Calculated properties

1. ordered YGa1.5Al1.5 (R-3m): r2SCAN+rVV10 DOS within ~0.4 eV of EF 0.332 states/eV per atom
2. rocksalt InAs, indium-site cobalt, 1 in 27: optPBE-vdW (remark: doubtful) DOS within ~0.4 eV of EF 0.502 states/eV per atom
3. Pd2B (Pnnm), boron-site nitrogen, 1 in 8: HISS DOS within ~0.4 eV of EF 0.188 states/eV per atom
4. TaZrHf3S10 (P3m1): DFT (PBEsol) DOS within ~0.4 eV of EF 0.228 states/eV per atom
5. ZnPt9Sc2 (P4/mmm), neutral hydrogen at an interstitial site, 24-atom cell: HISS DOS within ~0.4 eV of EF 0.467 states/eV per atom
6. Ti2Zr4HfN7 (R3m), nitrogen-site carbon (site 2 of 7), 14.3% C: HISS DOS within ~0.4 eV of EF 0.281 states/eV per atom
7. CoHfGe (P-62c): HSE06 hybrid DFT DOS within ~0.4 eV of EF 0.285 states/eV per atom
8. PtRh9Ru2 (P4/mmm), neutral rhodium vacancy (site 1 of 4), 48-atom cell: r2SCAN+D3(BJ) DOS within ~0.4 eV of EF 1.192 states/eV per atom
9. ordered Sn0.125Ge0.25Si0.625 (P3m1), neutral interstitial germanium, 48-atom cell: HSEsol DOS within ~0.4 eV of EF 0.179 states/eV per atom
10. Al8Cr5 (R3m), aluminum-site tin (next to 9 Al and 3 Cr), 1 in 16: r2SCAN meta-GGA (remark: doubtful) DOS within ~0.4 eV of EF 0.504 states/eV per atom, degree of spin polarisation around EF -26.94 %, total spin moment ms of the cell 7.265 Bohr magnetons, largest atomic spin magnetic moment 2.141 Bohr magnetons
11. 1T-TiTe2 (P-3m1), Cl substituting for Te, 1 in 18: HSE06+D3(BJ) DOS within ~0.4 eV of EF 0.302 states/eV per atom
12. Pb3La5S (P63/mcm), neutral lead vacancy, 36-atom cell: HSE06 hybrid DFT DOS within ~0.4 eV of EF 0.634 states/eV per atom
13. PtAgCu2 (R-3m): r2SCAN meta-GGA DOS within ~0.4 eV of EF 0.345 states/eV per atom
14. In6As5Sb (P-1): DFT (PBEsol) DOS within ~0.4 eV of EF 0.474 states/eV per atom
15. Ni2CoV3Si3 (P3m1), neutral silicon on the nickel site (next to 1 Si and 7 V), 36-atom cell: mBEEF DOS within ~0.4 eV of EF 0.684 states/eV per atom
16. Pt5Mg2AsP (P4mm): DFT (PBEsol) DOS within ~0.4 eV of EF 0.300 states/eV per atom, Γ-point frequency of the computational cell's topmost phonon branch 428.9 cm-1
17. La3Pt2Pd2Ge4 (Immm), neutral La vacancy (14-fold site), 33-atom cell: rev-vdW-DF2 DOS within ~0.4 eV of EF 0.634 states/eV per atom
18. A15 AuTa3 (Pm-3n), gold-site hafnium, 1 in 8: r2SCAN meta-GGA DOS within ~0.4 eV of EF 0.993 states/eV per atom
19. Ga3Cu2Mn (P4/mmm): HSE06 hybrid DFT DOS within ~0.4 eV of EF 0.225 states/eV per atom, degree of spin polarisation around EF 11.06 %, largest atomic spin magnetic moment 3.571 Bohr magnetons
20. Al3Ru4Ti (I4/mmm): r2SCAN meta-GGA DOS within ~0.4 eV of EF 0.652 states/eV per atom
21. Sr8Cu7Pd (Pmm2), middle pair: HSE06 hybrid DFT DOS within ~0.4 eV of EF 0.491 states/eV per atom
22. rutile-type WO2, oxygen-site sulfur, 12.5% S: r2SCAN meta-GGA (remark: doubtful: the cells may differ in a second way, such as a distortion that only some of them made, so their differences needn't come from the stated change) DOS within ~0.4 eV of EF 0.301 states/eV per atom
23. InBaO3 (Pm-3m), indium-site aluminum, 1 in 7: r2SCAN meta-GGA DOS within ~0.4 eV of EF 0.862 states/eV per atom
24. MnIn2SnO6 (R3), neutral H interstitial, 40-atom cell: r2SCAN meta-GGA DOS within ~0.4 eV of EF 0.038 states/eV per atom, degree of spin polarisation around EF -4.20 %, total spin moment ms of the cell 20 Bohr magnetons, largest atomic spin magnetic moment 4.327 Bohr magnetons
25. Pd2YLa (P4/mmm): optB88-vdW DOS within ~0.4 eV of EF 0.829 states/eV per atom
26. Zn7AlSc2Ca2 (Pm), far pair: r2SCAN meta-GGA (remark: doubtful: the average over energy may be far from the value at the Fermi level itself, and can even change the other way) DOS within ~0.4 eV of EF 0.485 states/eV per atom
27. GaIrSc (Pnma), gallium-site lead, 1 in 8: HSE06 hybrid DFT DOS within ~0.4 eV of EF 0.394 states/eV per atom
28. ordered Mg0.2Zn0.8 (C2/m): DFT-LDA (remark: doubtful) DOS within ~0.4 eV of EF 0.300 states/eV per atom
29. A15 IrMo3, iridium-site zinc, 1 in 8: SOGGA DOS within ~0.4 eV of EF 0.977 states/eV per atom
30. Ir4YGe6 (I-42m): BEEF-vdW DOS within ~0.4 eV of EF 0.334 states/eV per atom
31. BiIn2Se4 (Imma), indium-site germanium (6-fold site), 1 in 8: DFT (PBEsol) DOS within ~0.4 eV of EF 0.219 states/eV per atom
32. MoSc5N6 (C2/m), nitrogen-site phosphorus (site 2 of 2), 1 in 18: r2SCAN+D3(BJ)-ATM DOS within ~0.4 eV of EF 0.374 states/eV per atom